Simulation summary

Compound & Case & Theory & Remark & Result \\
\hline
the reaction BH2N(C(CH3)(NCH(CH3)2))(CH(CH3)2)* → BHN(C(CH3)(NCH(CH3)2))(CH(CH3)2)* + H* on Co(0001) & - & harmonic transition-state theory on rev-vdW-DF2 & this method missed its lab check on barriers; a lower, chelated state may have been missed & log10(k$_{f}$/s⁻¹) at 200 °C 9.1; log10(k$_{f}$/s⁻¹) at 300 °C 9.7; log10(k$_{f}$/s⁻¹) at 400 °C 10.1 \\
the reaction AlH(CH3)2* + CuI* → AlH(CH3)2I* + Cu* on Al/Cu-terminated θ-CuAl2(101) & - & harmonic transition-state theory on rev-vdW-DF2 & this method missed its lab check on barriers & log10 of the forward rate constant in s⁻¹ at 200 °C, per site at unit coverages 6.4; log10 of the forward rate constant in s⁻¹ at 300 °C, per site at unit coverages 7.5; log10 of the forward rate constant in s⁻¹ at 400 °C, per site at unit coverages 8.2 \\
CH$_{3}$Br(ads) → CH$_{3}$(ads) + Br(ads) on C54-TiSi$_{2}$(131) (Si/Ti termination, a < b < c) & - & harmonic transition-state theory on rev-vdW-DF2 & this method missed its lab check on barriers & log10(k$_{f}$/s⁻¹) at 200 °C 7.9; log10(k$_{f}$/s⁻¹) at 300 °C 8.8; log10(k$_{f}$/s⁻¹) at 400 °C 9.4; log10 of the reverse rate constant in s⁻¹ at 300 °C, per site at unit coverages -6.1; common logarithm of the reaction probability per molecule striking the surface from the gas at 300 °C 0.0 \\
SiH(CH$_{3}$)$_{3}$(a) → SiH(CH$_{3}$)$_{2}$(a) + CH$_{3}$(a) on chlorine-precovered ruthenium (0001) at 5.9 Cl nm⁻² & slab cell with a surface area of 1.02 nm² & harmonic transition-state theory on r2SCAN+rVV10//rev-vdW-DF2 & the same calculation in rev-vdW-DF2 missed its lab check on clean surfaces' barriers; the barrier may be too high, as the path starts above the reactants' lowest state; only an estimate, as no saddle converged; may be too fast, as any rise to the separated fragments isn't counted & log10(k$_{f}$/s⁻¹) at 200 °C 4.8; log10(k$_{f}$/s⁻¹) at 300 °C 5.8; log10(k$_{f}$/s⁻¹) at 400 °C 6.6 \\
reaction of Al(N(CH$_{3}$)$_{2}$)3* with ZrCl$_{4}$* to Al(N(CH$_{3}$)$_{2}$)3Cl* + ZrCl$_{3}$* on the Al-terminated (110) face of D023 ZrAl$_{3}$ & - & harmonic transition-state theory on r2SCAN+rVV10//rev-vdW-DF2 & the same calculation in rev-vdW-DF2 missed its lab check on barriers & log10 of the forward rate constant in s⁻¹ at 200 °C, per site at unit coverages -2.7; log10 of the forward rate constant in s⁻¹ at 300 °C, per site at unit coverages 0.2; log10 of the forward rate constant in s⁻¹ at 400 °C, per site at unit coverages 2.3; log10 of the reverse rate constant in s⁻¹ at 300 °C, per site at unit coverages 9.4 \\
conversion of Ta(CH$_{3}$O)$_{5}$(NH$_{3}$)* to Ta(CH$_{3}$OH)(CH$_{3}$O)$_{4}$(NH$_{2}$)* on N-terminated ε-TaN(10-11) & - & harmonic transition-state theory on RPBE//rev-vdW-DF2 & the barrier may be too low, as DFT didn't follow the whole path; a much lower path may exist & log10(k$_{f}$/s⁻¹) at 200 °C -7.4; log10(k$_{f}$/s⁻¹) at 300 °C -3.9; log10(k$_{f}$/s⁻¹) at 400 °C -1.4; common logarithm of the rate constant of the back reaction in s⁻¹ at 300 °C -0.9 \\
dissociation of adsorbed AlH(CH$_{3}$)$_{2}$ into adsorbed Al(CH$_{3}$)$_{2}$ and adsorbed H on the Al-terminated (100) surface of RuAl precovered with 3.1 cyclopentadienyl (Cp) per nm² & slab cell with a surface area of 1.61 nm² & harmonic transition-state theory on rev-vdW-DF2 & this method missed its lab check on clean surfaces' barriers; an adsorbed state may be short-lived & log10(k$_{f}$/s⁻¹) at 200 °C 2.5; log10(k$_{f}$/s⁻¹) at 300 °C 4.2; log10(k$_{f}$/s⁻¹) at 400 °C 5.3; log10 of the reverse rate constant in s⁻¹ at 300 °C, per site at unit coverages 3.2 \\
the reaction CH3C(CH3)NH* → CH3C(CH3)N* + H* on Al-terminated Ni2Al3(10-11) & - & harmonic transition-state theory on r2SCAN+rVV10//rev-vdW-DF2 & the same calculation in rev-vdW-DF2 missed its lab check on barriers; the surface itself rearranges & log10(k$_{f}$/s⁻¹) at 200 °C -2.2; log10(k$_{f}$/s⁻¹) at 300 °C 0.6; log10(k$_{f}$/s⁻¹) at 400 °C 2.5; log10 of the reverse rate constant in s⁻¹ at 300 °C, per site at unit coverages -2.7; common logarithm of the reaction probability per molecule striking the surface from the gas at 300 °C 0.0 \\
SiH$_{2}$Cl$_{2}$* dissociation into SiHCl$_{2}$* and H* on the Si-terminated (112) surface of tetragonal WSi$_{2}$ with 8.0 preadsorbed Cl atoms per nm² & slab cell with a surface area of 1.24 nm² & harmonic transition-state theory on RPBE//rev-vdW-DF2 & the surface itself rearranges; the layer rearranges into a lower form than its reference; the layer has a lower arrangement that the search missed; counts from the reactant's rearranged layer; the top may be too high, as its layer is in a higher form than the reactant's; may include a further rebuilding of the surface; the reactant is unbound in this method, so this means little & log10(k$_{f}$/s⁻¹) at 200 °C -19.9; log10(k$_{f}$/s⁻¹) at 300 °C -14.4; log10(k$_{f}$/s⁻¹) at 400 °C -10.5 \\
HCOOH* + Cl* → HCOO* + HCl* on Ir(111) (7.8 Cl/nm² precoverage) & slab cell with a surface area of 1.03 nm² & harmonic transition-state theory on RPBE//rev-vdW-DF2 & the search may have missed a lower arrangement of the layer & log10 of the forward rate constant in s⁻¹ at 200 °C, per site at unit coverages -7.9; log10 of the forward rate constant in s⁻¹ at 300 °C, per site at unit coverages -4.8; log10 of the forward rate constant in s⁻¹ at 400 °C, per site at unit coverages -2.7; log10 of the reverse rate constant in s⁻¹ at 300 °C, per site at unit coverages 0.3 \\
decomposition of surface-bound Pt(CH$_{2}$CHCH$_{2}$)$_{2}$ to surface-bound Pt(CH$_{2}$CHCH$_{2}$)(CH$_{2}$CHCH) and H on Si-terminated PtSi(011) (b < a < c) bearing an Si precoverage of 15.8 per nm² & slab cell with a surface area of 1.58 nm² & harmonic transition-state theory on RPBE//rev-vdW-DF2 & the surface itself rearranges; the layer rearranges into a higher form than its reference, and a lower one may exist; the search may have missed a lower arrangement of the layer; may be too fast, as any rise to the separated fragments isn't counted & log10(k$_{f}$/s⁻¹) at 200 °C -2.3; log10(k$_{f}$/s⁻¹) at 300 °C 0.3; log10(k$_{f}$/s⁻¹) at 400 °C 2.2; common logarithm of the reaction probability per molecule striking the surface from the gas at 300 °C -3.3 \\
reaction Mo(CH2CHCH2)Cp(CO)2* + O* → Mo(CH2CHCH2)Cp(CO)* + CO2* on Mo(110) precovered with 9.1 O per nm² & slab cell with a surface area of 1.75 nm² & harmonic transition-state theory on RPBE//rev-vdW-DF2 & the barrier may be too high, as the path starts above the reactants' lowest state; a lower path, on which other bonds change too, may exist; no saddle, and the path may rise further; may be too fast, as any rise to the separated fragments isn't counted & log10 of the forward rate constant in s⁻¹ at 200 °C, per site at unit coverages -4.8; log10 of the forward rate constant in s⁻¹ at 300 °C, per site at unit coverages -1.6; log10 of the forward rate constant in s⁻¹ at 400 °C, per site at unit coverages 0.6 \\
the reaction AlCl3* → AlCl2* + Cl* on Al-terminated Al3Ti(110) precovered with 17.9 Ti per nm² & 1.4 nm² cell & harmonic transition-state theory on RPBE//rev-vdW-DF2 & the surface itself rearranges; the program warned about an electronic state; an adsorbed state may be short-lived; it may split as it lands; may be too fast, as any rise to the separated fragments isn't counted & log10(k$_{f}$/s⁻¹) at 200 °C 11.7; log10(k$_{f}$/s⁻¹) at 300 °C 11.9; log10(k$_{f}$/s⁻¹) at 400 °C 12.0 \\
reaction HF* → F* + H* on Ru/Si-terminated CsCl-type RuSi(110) precovered with 14.4 F per nm² & slab cell with a surface area of 0.97 nm² & harmonic transition-state theory on optB88-vdW//rev-vdW-DF2 & the same calculation in rev-vdW-DF2 missed its lab check on clean surfaces' barriers; the surface itself rearranges; the layer rearranges into a lower form than its reference; an adsorbed state may be short-lived; the layer has a lower arrangement that the search missed; counts from the reactant's rearranged layer; the search may have missed a lower arrangement of the layer; may include a further rebuilding of the surface; the layer is metastable & log10(k$_{f}$/s⁻¹) at 200 °C -2.4; log10(k$_{f}$/s⁻¹) at 300 °C 0.3; log10(k$_{f}$/s⁻¹) at 400 °C 2.2 \\
reaction Rh(EtCp)(chd)* → Rh(cyclo[C(CHCH3)CHCHCHCH])(chd)* + H* on Rh(211) precovered with 11.2 H per nm² & 1.78 nm² cell, chd: 1,3-cyclohexadiene & harmonic transition-state theory on rev-vdW-DF2 & this method missed its lab check on clean surfaces' barriers; may be too fast, as any rise to the separated fragments isn't counted & log10(k$_{f}$/s⁻¹) at 200 °C 8.3; log10(k$_{f}$/s⁻¹) at 300 °C 9.1; log10(k$_{f}$/s⁻¹) at 400 °C 9.6; log10 of the unblocked reaction probability per gas-surface encounter at 300 °C (no blocking by the layer) 0.0 \\
the reaction PF3* → PF2* + F* on Si-terminated Mo5Si3(110) & - & harmonic transition-state theory on optB88-vdW//rev-vdW-DF2 & the same calculation in rev-vdW-DF2 missed its lab check on barriers & log10(k$_{f}$/s⁻¹) at 200 °C 3.4; log10(k$_{f}$/s⁻¹) at 300 °C 5.0; log10(k$_{f}$/s⁻¹) at 400 °C 6.1; log10 of the reverse rate constant in s⁻¹ at 300 °C, per site at unit coverages -4.3; common logarithm of the reaction probability per molecule striking the surface from the gas at 300 °C -1.5 \\